A Si atom (bonded to 4 O at 1.60 to 1.63 Å; 4.6 Å into the amorphous SiO2 from the electrode's outer plane) in a stack of TiN(001)–amorphous SiO₂–TiN(001) junction with O added at an areal density of 1.7 nm⁻² was studied in DFT (r2SCAN) (remark: one small model of the interface), where its topological (Bader) charge of Si in the ground state equals 3.35 e and its number of screening electrons drawn onto the core-hole atom in states within roughly 1 eV of the Fermi energy equals 0.00.

An O atom (bonded to 1 In, 1 Ga and 1 Zn; to 2 In, 1 Ga and 1 Zn without the defect; 3.03 Å from the defect) at interstitial H (charge +1; as a hydroxyl; nearest metals Ga at 2.5 Å, Ga at 2.5 Å, Zn at 2.6 Å, In at 2.9 Å and In at 3.2 Å) in a-InGaZnO₄ at a low density of 4.75 g/cm³ was studied in LAK on r2SCAN geometries (remark: such values missed their lab check; a learned potential made the glass; the structure isn't a minimum in HSE06), where its oxygen-17 quadrupolar coupling C_Q equals 3.40 MHz.

Within PBEsol ΔSCF on r2SCAN+rVV10 geometries, a Cl atom (bonded to Si of the surface) of the adsorbed product of the step HfCl4 → HfCl3* + Cl* on bare (0001)-oriented β-Si₃N₄ surface (adsorption density 0.67 nm⁻²) (remark: its lab check passed, but had no case like this; the surface is metastable, as it has a lower form; the product may have lower forms) is found to have an EB(Cl 2p3/2) (adsorbate-free surface E_vac = 0, calibrated to one experimental line) of 204.35 eV.

Within transition-state theory on r2SCAN+rVV10, the reaction [C4H9O3P]H* + MoO2Cl2 → [C4H9O3P]MoO2Cl* + HCl at a full inhibitor layer of butylphosphonic acid (bound by BuPO3H2 → PC4H10O3* + ½ H2; 5.6 per nm²), less one molecule per cell, on bare TiN(100) surface (at a gas pressure of 10 Pa, in a 1.78 nm² simulation cell) (remark: not checked against measurements; from a constrained structure, not a true saddle; the adsorbed precursor is ionized, so this holds only at about one per cell; the top may be a constrained point on the way into the layer; with estimated vibrations) is found to have a lg(r_net / s⁻¹) per site, competing pathways excluded, T = 250 °C of -0.8, a lg(r_net / s⁻¹) per site, competing pathways excluded, T = 400 °C of -1.0 and a lg(r_net / s⁻¹) per site, competing pathways excluded, T = 550 °C of -1.1.

Within HSE06 + transition-state theory with r2SCAN prefactors, oxygen vacancy in amorphous In–Ga–Zn–O (In:Ga:Zn = 1:3:6) (N = 154 atoms, sample 2) (remark: a learned potential made the glass; not checked against measurements; corrected for the glass's own relaxation) is found to have a diffusion activation energy of the defect (charge state +2, 100–400 °C) of 1.82 eV and a log10 of the Arrhenius prefactor of the diffusivity in cm²/s for charge +2 between 100 and 400 °C of -0.7.

Germanium on a lattice site in Rh (Fm3̄m, #225) was studied in DFT (r2SCAN), where its Ω_rel (supercell size: 216 sites) equals 0.3 Å³, its distance from the point-defect atom to the closest rhodium atom equals 2.69 angstrom and its Q_Bader(Ge), defect atom equals 0.46 e.

Within HSE06 on r2SCAN+rVV10 geometries, orthorhombic Pca2₁ ZrO₂ (coherent with the (111) plane of the polar phase at +1% biaxial strain, in its own most stable orientation) (remark: not checked against measurements) is found to have a highest occupied electronic level measured from that of the polar Pca2_1 film, with energies lined up at the anions of 0.00 eV and a CBO with respect to the polar Pca21 film, aligned at the anions of 0.00 eV.

The ligand transfer F* + SOCl2 → Cl* + SOFCl, which hands Cl to a top Hf atom (originally bonded to 6 F) on (100) facet of HfF₄ (1.52 nm² slab cell) was studied in r2SCAN+rVV10, where its change in zero-point energy from the adsorbed state to the transition state equals -0.03 eV, its ΔZPE of the transition state relative to the separated reactants equals 0.02 eV, its ZPE correction to E_ads before reaction equals 0.05 eV and its ΔZPE of reaction (separated reactants → separated products) equals 0.01 eV.

dimethylaluminum chloride on clean RuAl(110) (undissociated, 1.00 molecules/nm²) was studied in rev-vdW-DF2 (remark: the same calculation in r2SCAN+rVV10 missed its lab check; counts from the monomer, though the vapour can be largely dimers; at best metastable, as a reacted form is lower in r2SCAN+rVV10), where its ΔE_ads (negative means binding) equals -1.94 eV.

A surface O atom (bonded to 2 Hf, and to Hf of the adsorbate; 0.7 Å below the adsorbate-free surface's top heavy atom; one of 2 alike) beside the adsorbed product of the step O-H* + O-HfI3* → (O)2HfI2* + HI (earlier: HfI4 binds at O-H and loses I as HI) on hydroxylated monoclinic HfO2(-111), with 2.3 terminal OH and 2.3 bridging OH per nm² (coverage 0.76 per nm²) was studied in HSE06 ΔSCF on r2SCAN+rVV10 geometries (remark: its lab check passed, but had no case like this; the product may have lower forms), where its EB(O 1s) (adsorbate-free surface E_vac = 0, calibrated to one experimental line) equals 535.21 eV and its O 1s BE shift from the substrate signal equals 0.01 eV.

Within optB88-vdW//rev-vdW-DF2, the reaction Ir(CH₂CHCH₂)* + O* → Ir* + CH₂CH(CH₂)O* on Ir(111) (remark: the same calculation in rev-vdW-DF2 missed its lab check; the saddle is only one stage's, and another may be higher; DFT didn't follow the whole path) is found to have an Ea relative to separately adsorbed reactants of 1.67 eV.

the gas-phase dissociative ionization e⁻ + Fe(C2Me2)(CO)3 → Fe(C2Me2)(CO)2⁺ + CO + 2 e⁻ (C2Me2: 2-butyne) was studied in B2GP-PLYP-D3(BJ)//ωB97X-D3(BJ) (remark: not checked against measurements), where its thermochemical threshold at 0 K equals 9.52 eV.

Within CCSD(T)//ωB97X-D3(BJ), the gas-phase dissociative electron attachment e⁻ + Zr(NH2)(NMe2) → Zr(NH2) + NMe2⁻ (remark: not checked against measurements; a ground state's spin is unsure) is found to have a thermochemical threshold at 0 K of 3.29 eV.

the reaction Si(OH)₂(CH₃)(OSiH₃) + HF → CH₄ + SiF(OH)₂(OSiH₃) in aqueous solution (1 M undissociated species in pure water, implicit solvent only) was studied in ωB97M-V/C-PCM//B3LYP-D4 (remark: checked against only a few measurements), where its reaction free energy at 25 °C equals -138.0 kJ mol⁻¹.

the reaction Ru(dmbd)(CO)3* → Ru(dmbd)(CO)2* + CO* on Ru(0001) precovered with 7.5 NH per nm² (1.59 nm² cell, dmbd: 2,3-dimethylbutadiene) was studied in r2SCAN+rVV10//rev-vdW-DF2 (remark: the same calculation in rev-vdW-DF2 missed its lab check on clean surfaces' barriers), where its ETS − EIS, with the adsorbed reactant as initial state equals 0.17 eV, its apparent activation energy relative to the gas-phase reactant equals -3.47 eV and its TS energy shift, covered minus clean surface, gas-referenced equals 0.75 eV.

Within PBEsol + Boltzmann transport, Al-terminated θ-CuAl2(110) under a thin melt-quenched TaN layer (layer of 44 atoms per nm², mean of 2 samples, cut with its top layer 1.35 Å above the next (Al) layer, termination variant 1, 163 Å² surface cell) (remark: the same calculation in r2SCAN missed its lab check on pure metals; a learned potential made the layer) is found to have a non-specularity 1 − p of electron scattering (0 if specular) of 0.820, a surface-scattering contribution to the resistivity–thickness product per surface, thick-film limit, averaged over current directions of 10.24 μΩ cm nm, a resistivity size-effect coefficient per surface, Δρ × t, thick-film limit, transport along [001] of 9.56 μΩ cm nm and a resistivity size-effect coefficient per surface, Δρ × t, thick-film limit, transport along [11̄0] of 10.91 μΩ cm nm.